Calculated properties

PBE0@PBE run on ilmenite CdSnO3 (R-3, No. 148) finished: calculated electronic band gap = 3.54 eV; vs lab value: band gap 3.07 eV (ilmenite)
PBE0 run on La2PbHfO6 (R-3, No. 148), at p = 3 GPa finished: calculated electronic band gap = 3.85 eV
MS2 run on ZrNb2N3 (I4/mmm) finished: calculated electronic band gap = 0.00 eV
HSE06@PBE run on NaBaZrBiO6 (F-43m, No. 216), (001)-plane biaxial strain: +2.4% finished: calculated electronic band gap = 2.41 eV
PBE+D3 run on Li16Sb2N8O (R-3, No. 148), at p = 9 GPa finished: calculated electronic band gap = 2.96 eV
PW91 run on ordered In0.5Al1.5O3 (R3, No. 146), using the GaAl3O6 cell parameters finished: calculated electronic band gap = 4.02 eV
LDA run on VS2 (Pbcn, No. 60) finished: calculated electronic band gap = 0.00 eV
PBE0@PBE run on cubic K2SnBr6 (Fm-3m, No. 225), using the K2SeBr6 cell parameters finished: calculated electronic band gap = 2.89 eV
HSE06 run on AlBN2 (P-6m2, No. 187) finished: calculated electronic band gap = 3.30 eV
HSE06@PBE run on ordered W0.5Mo0.5S2, 2D slab, strained +0.5% along both in-plane axes finished: calculated electronic band gap = 2.21 eV
PW91 run on MoSiC2 (P63mc, No. 186) finished: calculated electronic band gap = 0.00 eV
PBEsol run on ZrSi3C4 (Pm, No. 6), at p = 3 GPa finished: calculated electronic band gap = 0.00 eV